DFT results

r2SCAN meta-GGA predicts that NaCaRhH₆ [F4̄3m, #216] has an energy above hull of 0.0 meV/atom, a cohesive energy of 3.09 eV/atom and a density of 3.11 g/cm³.
r2SCAN meta-GGA gives CaNi4As3 [P4/mmm] a quadrupole coupling size (Ni) of 8.55 MHz and a highest NQR line (Ni) of 4.38 MHz.